First-principles data

compound	space group	system	method	remark	result
adsorbate-free AlN(10-10)	-	ordered monolayer of the carboxylic acid C12H24O3 (R-COOH → RCOO* + H*, R = 11-hydroxyundecyl, H* on a surface anion)	optB88-vdW on rev-vdW-DF2 geometries	not checked against measurements; a small difference, which magnifies errors	reaction energy per additional molecule as coverage goes from 2.59 to 3.24 nm⁻² (negative if favourable) -6.1 eV; reaction energy per additional molecule as coverage goes from 3.24 to 4.32 nm⁻² (negative if favourable) -4.2 eV
single Co adatom on α-cristobalite SiO2(101) with 4.9 single silanols per nm²	-	unreacted with the surface	rev-vdW-DF2	the same calculation in r2SCAN+rVV10 missed its lab check	Eb = E_slab + E_atom − E_slab+atom 0.65 eV
Si	-	Ca interstitial defect (Ca_{i}), charge 0, spin 1, about C3v symmetry, nucleus: Si with 4 Si at 2.36 Å, 7.07 Å from the atom with the most spin, mean of 6 alike	PBEsol on HSE06 geometries	probably depends on the cell's size	spin-up minus spin-down electron count in the atom's Voronoi cell 0.006 electrons
gaseous FeH	-	name: iron monohydride	binary-encounter-Bethe (BEB) theory on G0W0 levels//ωB97X-D3(BJ)	not checked against measurements	electron collisional ionisation rate coefficient in a Maxwellian plasma with kT_e = 2 eV 4.8e-16 m³/s; electron collisional ionisation rate coefficient in a Maxwellian plasma with kT_e = 3 eV 2.5e-15 m³/s; electron collisional ionisation rate coefficient in a Maxwellian plasma with kT_e = 5 eV 1.1e-14 m³/s; electron collisional ionisation rate coefficient in a Maxwellian plasma with kT_e = 10 eV 4.3e-14 m³/s
dissociation of adsorbed CCCH2CH2CHO into adsorbed CCCH2CH2CO and H on Ir(100)	-	-	r2SCAN+rVV10//rev-vdW-DF2	the same calculation in rev-vdW-DF2 missed its lab check	transition-state energy relative to the adsorbed reactant 0.00 eV
dissociation of adsorbed SiCl4 into adsorbed SiCl3 and Cl on the N-covered, Si-terminated Mo3Si(110) surface (11.8 N nm⁻²)	-	1.35 nm² cell	harmonic transition-state theory on RPBE//rev-vdW-DF2	the surface itself rearranges; the layer rearranges into a higher form than its reference, and a lower one may exist; the layer rearranges into a lower form than its reference; the layer has a lower arrangement that the search missed; counts from the reactant's rearranged layer; may include a further rebuilding of the surface	common logarithm of the rate constant of the back reaction in s⁻¹ per site, at 300 °C and unit coverages -6.9
InAs	F-43m, No. 216	in shear on (110) along [001], other stresses relaxed	r²SCAN	-	true (Cauchy) shear stress when sheared by 1.4% 0.53 GPa; true (Cauchy) shear stress when sheared by 3.5% 1.34 GPa; true (Cauchy) shear stress when sheared by 7% 2.70 GPa; true (Cauchy) shear stress when sheared by 10.5% 4.02 GPa; true (Cauchy) shear stress when sheared by 14% 5.33 GPa; true (Cauchy) shear stress when sheared by 17.5% 6.58 GPa
Ta4N5	I4/m	C migration by the interstitial mechanism, on the way C takes a site of N and pushes that atom out, in the fastest direction, along [001]	r2SCAN+rVV10 + harmonic transition-state theory on rescaled r2SCAN geometries and vibrations	not checked against measurements; most of the impurity would be trapped at vacancies, so a measured diffusivity would be lower	log10 diffusivity (m²/s, T = 100 °C) -47.3; log10 diffusivity (m²/s, T = 400 °C) -28.7; log10 diffusivity (m²/s, T = 800 °C) -20.0; activation energy for diffusion from the Arrhenius slope at 400 °C 3.10 eV; base-10 logarithm of the Arrhenius prefactor for diffusion in m²/s at 400 °C -5.5
ZrHfO4	Pc, No. 7	Sc-Ta pair (Sc_{Hf}–Ta_{Hf}), polar orthorhombic phase, Hf and Zr in alternate (001) planes, charge +1, spin 1/2, about C1 symmetry, nucleus: Ta with 7 O at 1.92 to 2.24 Å, part of the defect, 4.35 Å from the atom with the most spin	DD-PBE0 on HSE06 geometries	-	spin-up minus spin-down electron count in the atom's Voronoi cell 0.000 electrons
TiH(CH3)Cl2 + SiH4 → TiH2(CH3)Cl + SiH3Cl ligand-exchange transition state in the gas phase	-	singlet path	ωB97X-D3(BJ)	-	absolute value of the imaginary frequency 66 cm⁻¹; bond length d_Ti–Si of the additional bond between the two reacting species 3.02 Å; Mayer bond index of the additional Ti–Si bond joining the two reactants 0.21; Hirshfeld partial charge summed over the first reactant's atoms -0.03 e
reconstruction of the F-bearing fluorinated (10-10) face of hexagonal wurtzite ZnO, after HF adsorption (4.5 molecules nm⁻²)	-	1.34 nm² cell	r2SCAN+rVV10	a rebuilt layer, which a real surface needn't reach	no. of broken back bonds (whole cell) 22
missing O atom near the interface of a GeO2 film on Ge(001)	-	2.7 Å into the amorphous GeO2 from interface 1, at a site bonded to 2 Ge, Fermi level at the VBM of Ge, against O2 molecules	HISS	one site in one model; includes a wider rearrangement of the stack; the carrier is trapped on other atoms nearby; its rebonding leaves an atom further out short of a bond; a charge may be bound only by the small cell; not checked against measurements	E_f (q = -1) 5.04 eV